1. Cu6 Fe1 Hf1 Sb4 (space group #107): DFT (PBE) calculated band gap E$_{g}$ 0.00 eV